First-principles data

The reaction [C5H12O2Si]H* + RuO4 → [C5H12O2Si]ORuO2(OH)* at a full inhibitor layer of trimethoxy(propyl)silane (bound by Si(nPr)(OMe)3 + H* → SiC5H13O2* + CH4O; 2.8 per nm²) on a-SiO2 with a surface OH coverage of 4.1 per nm² (supercell area of 1.45 nm²) was studied in optB88-vdW//r²SCAN+rVV10 (remark: not checked against measurements; an unconfirmed saddle; one patch of a glass that a learned potential made; the slab has a lower form), where its transition-state level, with the zero of energy at the separated reactants equals 0.43 eV and its reaction barrier from the adsorbed state equals 0.88 eV.
A C atom (in C3H9Si; bonded to 3 H and Si; one of 2 alike) of reacted SiMe3Cl (split into C3H9Si (on Al and N) and Cl (on Al)) on clean AlN(10-10) (coverage = 1.08/nm2) was studied in r²SCAN ΔSCF on r²SCAN+rVV10 geometries (remark: its lab check passed, but had no case like this; other products may be lower), where its C 1s XPS binding energy referred to the vacuum level of the surface before adsorption and calibrated to a single measured peak equals 288.81 eV.
Within r²SCAN+rVV10, Al-doped tetragonal (P42/nmc) HfO2 with Al on 6.25% of cation sites and compensating vacancies on 1.56% of O sites (ε_xx = ε_yy = +2% referred to the polar phase's (001) plane, this phase's own lowest-energy orientation, one SQS realization, Hf30Al2O63) (remark: the tetragonal cell is distorted, and is tetragonal only on average) is found to have a volume per cation of 33.92 Å³ and a mean in-plane stress (tensile positive) of 7.0 GPa.
Within rev-vdW-DF2, an adlayer of atomic P on Al/Rh-terminated RhAl(110) (1.01 nm² cell) is found to have a work function Φ at 13.8 nm⁻² of 4.42 eV, an adsorbate Bader charge, averaged over the adlayer, at 13.8 adsorbates/nm² of -0.21 e, a work function Φ at 14.8 nm⁻² of 4.71 eV, an adsorbate Bader charge, averaged over the adlayer, at 14.8 adsorbates/nm² of -0.18 e, a work function Φ at 15.8 nm⁻² of 4.87 eV and an adsorbate Bader charge, averaged over the adlayer, at 15.8 adsorbates/nm² of -0.19 e.
F2 adsorbed on fluorinated α-Al2O3(0001), with 15.3 bridging F per nm² (coverage 0.73 per nm², intact) was studied in rev-vdW-DF2//r²SCAN+rVV10 (remark: not checked against measurements), where its adsorption energy, negative when adsorption is favourable equals -0.07 eV.
Within PBEsol on HSE06 geometries, an interstitial tantalum atom (Ta(i)) in c-Si (charge 0, spin 1/2, about C3v symmetry, nucleus: Ta with 10 Si at 2.45 to 2.81 Å, part of the defect and with the most spin) (remark: transition-metal guests' couplings missed their lab check; sensitive to the k-mesh; much of the isotropic part may be the PAW potential's error; the PAW potential made test molecules' isotropic parts too large; rough, as it's sensitive to the k-mesh; the orbital term is left out, and may be large; the isotropic part lacks core polarization) is found to have an isotropic hyperfine interaction parameter for tantalum-181 of -20.3 MHz.
The reaction In-O + H2O → In-OH + H-O of one molecule with one In-O bond in InGaZnO4 in non-crystalline form (for one 2.12 Å bond chosen for a low-energy transition state, attacked In bonded to 6 O, leaving O bonded to 1 Zn and 2 In at 116° and 138° to that bond) was studied in r²SCAN+rVV10 (remark: a learned potential made the glass; other bonds change too), where its zero-point vibrational energy correction for the pre-reactive complex with respect to the separated molecule and glass equals 0.09 eV.
Within r²SCAN+rVV10, the reaction N-H* + Ta(NtBu)(NEt2)3 → N-Ta(NtBu)(NEt2)2* + HNEt2 (first ligand exchange) on β-Si3N4(0001), surface coverage 6.0 NH2 nm⁻² and 6.0 NH nm⁻² (surface supercell of 1.50 nm²) is found to have a net charge of the reacting H atom from Bader analysis of the transition state of 0.46 e and a net charge of the reacting Ta atom from Bader analysis of the transition state of 2.54 e.
the activated complex through which VOCl3 and AlH3 exchange ligands in the gas phase to form VH(O)Cl2 and AlH2Cl (singlet pathway) was studied in ωB97X-D3(BJ), where its imaginary frequency ν‡ (absolute value) equals 218 cm-1, its length of the additional V-Al bond between the two reactants equals 2.69 Å, its Mayer bond order for the additional inter-reactant V-Al bond equals 0.24, its length of the additional O-Al bond between the two reactants equals 1.85 Å, its Mayer bond order for the additional inter-reactant O-Al bond equals 0.68 and its sum of Hirshfeld charges on the atoms of the first reactant equals -0.20 e.
the gas-phase dissociation Rh(acac) → Rh + acac (acac: acetylacetonato) was studied in PBE0-D3(BJ)//ωB97X-D3(BJ) (remark: not checked against measurements; a ground state's spin is unsure; an atom's spin-orbit lowering may be too small), where its ΔE_diss(0 K) equals 3.22 eV.
Within TASK on r²SCAN geometries, Si-doped β-Ga2O3 (C2/m, 1.67% of Ga sites substituted, 6.3×10²⁰ cm⁻³) (ordered array of neutral impurities, 4 nearest-neighbor O, pure host's r2SCAN lattice, spin-orbit coupling neglected) (remark: the same calculation in HSE06 missed its lab check) is found to have an a-axis optical effective mass of the pure host with the Fermi level rigidly shifted to give the same electron density of 0.421 m_e, a rigid-band optical effective mass of the undoped host along the b axis at the same electron density of 0.403 m_e and an optical effective mass perpendicular to the ab plane of the undoped host in the rigid-band approximation at the same electron concentration of 0.396 m_e.
V_O in Pt(111)/a-SiO2/Pt(111) (1.5 Å from the terminating plane of the electrode at interface 1, local bonding 2 Pt + 1 Si, density per area 9.9×10¹³ cm⁻²) was studied in r²SCAN (remark: one site in one model; includes a wider rearrangement of the stack; not checked against measurements), where its E_form (E_F = electrode Fermi level, μ referenced to molecular O2) equals 1.77 eV, its scavenging energy for moving this site's O to an interstitial site inside the electrode (negative = favourable) equals 2.53 eV and its E(O moved to nearer interface) − E(O at this site) equals 0.08 eV.
gaseous TeBr4 (name: tellurium tetrabromide) was studied in ωB97M-V//ωB97X-D3(BJ), where its contribution of bromine 4p atomic orbitals to the molecular orbital that loses an electron on vertical ionization equals 82 %, its contribution of tellurium 5p atomic orbitals to the molecular orbital that loses an electron on vertical ionization equals 8 %, its contribution of tellurium 5s atomic orbitals to the molecular orbital that loses an electron on vertical ionization equals 8 % and its √⟨r²⟩ of the orbital emptied upon vertical ionization equals 2.7 Å.
The etch step *Al + *Br → AlBr(g) (the Al is an adatom, and takes Br from the terrace) on NiAl(110) with 1.1 Br per nm² on its terrace (0.92 nm² cell) was studied in r²SCAN+rVV10, where its Bader charge of the reacting Br atom in the activated complex equals -0.68 e.
Within RPBE//rev-vdW-DF2, decomposition of adsorbed Mo(CO)6 to adsorbed Mo(CO)5 and adsorbed CO on the Mo(321) surface (remark: this method puts whole depositions too far uphill) is found to have an energy of reaction with all species adsorbed separately of -0.91 eV.
A Zn atom (bonded to 4 O; 3.54 Å from the defect) at an O vacancy (charge 0; the missing O was bonded to 2 In and 1 Zn; nearest metals In at 1.7 Å, Zn at 1.7 Å, In at 1.8 Å, Zn at 3.4 Å and Zn at 3.5 Å) in amorphous oxide of In and Zn in the atomic ratio 1:1 was studied in LAK on r²SCAN geometries (remark: such values missed their lab check; a learned potential made the glass), where its zinc-67 quadrupolar coupling C_Q equals 22.9 MHz.
the reaction Ni(Cp)* → Ni* + (Cp)* on Ni-terminated δ-Ni2Si(100) (axes b < a < c) was studied in optB88-vdW//rev-vdW-DF2 (remark: this method puts whole depositions too far uphill), where its energy of reaction with all species adsorbed separately equals 0.32 eV.
Within RPBE//rev-vdW-DF2, the reaction BH2* → BH* + H* on Cu(111) is found to have an activation energy from the adsorbed reactant of 0.52 eV.
the reaction of adsorbed AlH(CH3)2Cl with adsorbed TiCl3 to give adsorbed Al(CH3)2Cl and adsorbed TiHCl3 on Al-terminated γ-TiAl(110) was studied in optB88-vdW//rev-vdW-DF2 (remark: this method puts whole depositions too far uphill; a bond is so stretched that an adsorbate may be little more than its pieces), where its energy of reaction with all species adsorbed separately equals -0.52 eV.
N-substituted 3C-SiC (F-43m) at a doping level of 1.8×10²¹ atoms/cm³ (3.7% of C lattice positions) (periodic dopants in charge state q = 0, undoped lattice parameters from r2SCAN, w/o SOC) was studied in r²SCAN (remark: the same calculation in HSE06 missed its lab check), where its calculated band gap change of the undoped host at the same electron concentration in a jellium background equals -0.016 eV, its optical effective mass m*_opt of the dopant-free host with as many extra electrons and a uniform neutralizing background equals 0.380 m_e and its unscreened plasma energy ħω_p of the undoped host at the same electron density in jellium equals 2.55 eV.
the gas-phase dissociation SnMe3(NHtBu) → SnMe2(NHtBu) + CH3 was studied in B2GP-PLYP-D3(BJ)//ωB97X-D3(BJ) (remark: not checked against measurements), where its ΔE_diss(0 K) equals 2.78 eV.
Within PBEsol, a superlattice built from repeated rutile TiO2/SiO2 (110) bilayers (2 and 1 cation planes in turn, stress-free, space group Cmmm, the ideal rutile cell's axes a ≤ b) (remark: the same calculation in PBEsol on the r2SCAN+rVV10 structure missed its lab check; functionals give different space groups) is found to have a high-frequency dielectric constant along a of 5.99, an ion-clamped dielectric constant along b of 5.99 and a high-frequency relative permittivity parallel to the c axis of 7.32.
the gas-phase reaction P(OtBu)3 → P(OH)(OtBu)2 + Me2C=CH2 was studied in ωB97M(2)//PBE0-D3(BJ) (remark: not checked against measurements), where its heat of reaction at 298 K (ΔH, negative if exothermic) equals 60.5 kJ mol⁻¹.
Within RPBE//r²SCAN+rVV10, gaseous InF2I (remark: only r2SCAN+rVV10 has a lab check's verdict) is found to have an association energy of two monomers per dimer, negative if bound of -1.40 eV.
Ga-doped Si (Fd-3m, 3.12 at.% substitutional Ga, 1.5×10²¹ cm⁻³) (periodic dopants in charge state q = 0, undoped lattice parameters from r2SCAN, w/o SOC) was studied in TASK on r²SCAN geometries (remark: not checked against measurements), where its free holes per dopant equals 1.
Within scalar-relativistic MP2, an isolated Y⁰–Rh⁰ atom pair (lowest state found, E(AB) − E(A) − E(B)) (remark: not checked against measurements; less sure, as one determinant describes the pair poorly) is found to have an interatomic potential energy U(r) at r = 0.6 Å of 1439.2 eV and an interatomic potential energy U(r) at r = 1.4 Å of 19.30 eV.
the reaction SiH3CH3* → SiH2CH3* + H* on Si-terminated TiSi(210) (axes b < c < a) was studied in harmonic transition-state theory on rev-vdW-DF2 (remark: this method missed its lab check on barriers), where its log10 of the forward rate constant in s⁻¹ at 200 °C equals 11.1, its log10 of the forward rate constant in s⁻¹ at 300 °C equals 11.5, its log10 of the forward rate constant in s⁻¹ at 400 °C equals 11.8, its log10 of the reverse reaction rate per site in s⁻¹ at unit coverages and 300 °C equals 10.0 and its log10 of the reaction probability per gas-surface collision at 300 °C equals 0.0.
Within CCSD(T)//ωB97X-D3(BJ), electron ionization of gaseous Co(CO)(NO) with neutral loss of Co(NO) to leave CO⁺ and 2 free electrons (remark: not checked against measurements; some of this molecule's thresholds have a large triples correction; a ground state's spin is unsure; lacks the spin-orbit correction) is found to have a 0 K thermochemical threshold energy of 16.12 eV.
Within CCSD(T)//ωB97X-D3(BJ), the gas-phase dissociation nOctSH → CH3CH2CH2CH2CH2CH2CH2CH2S + H (parent molecule: 1-octanethiol) (remark: not checked against measurements) is found to have a ΔE_diss(0 K) of 3.66 eV.
Within RPBE, regular homopolar Ge-Ge bond near the GeO2/Ge(001) interface (1.1 Å into the Ge from interface 1, total charge 0, reaction: Ge-Ge + H2O → Ge-OH + H-Ge) (remark: one path at one site in one model; an end point may not be fully relaxed; not checked against measurements) is found to have an initial-state energy relative to the isolated neutral site and gas-phase H2O of 0.46 eV, an apparent activation energy relative to the separated neutral site and gas-phase H2O of 2.84 eV and a final-state energy relative to the isolated neutral site and gas-phase H2O of 2.13 eV.
Within PBEsol (partly with r²SCAN force constants) + T-matrix and Boltzmann transport, an oxygen-on-germanium substitution (O(Ge)) in zinc-blende GeSi [F-43m, #216] (ordered approximant, uncharged defect, oxygen relaxed out of the substitutional site, much like a close vacancy–interstitial pair) (remark: the same calculation in r2SCAN missed its lab check; from a small supercell, whose images affect the defect strongly; the real, disordered material conducts heat much less well; sensitive to a small gap between the defect's levels) is found to have a lattice thermal conductivity at 300 K for a defect concentration of 1 × 10¹⁷ cm⁻³ of 108 W/mK, a κ_lat(300 K) at a defect concentration of 1×10¹⁸ cm⁻³ of 101 W/mK, a lattice thermal conductivity at 300 K for a defect concentration of 1 × 10¹⁹ cm⁻³ of 72.5 W/mK, a κ_L at 300 K with 1 × 10²⁰ defects/cm³ of 31.4 W/mK and a κ_ph (T = 300 K, n_def = 1 × 10²¹ cm⁻³) of 10.6 W/mK.
An interstitial lithium atom (Li(i)) in baddeleyite-type HfO2 (M_tot = 0 μ_B at q = +1, M_tot = 1 μ_B at q = 0) was studied in HSE06 (remark: one charge is never the lowest (negative U); such values missed their lab check), where its relaxation energy in charge state +1, from the equilibrium geometry of charge state 0 equals 1.00 eV, its Huang–Rhys factor on the q = +1 potential energy surface, starting from the q = 0 structure equals 25, its effective phonon energy ħΩ in charge state +1, along the +1/0 configuration coordinate equals 33 meV and its effective phonon energy ħΩ in charge state 0, along the +1/0 configuration coordinate equals 30 meV.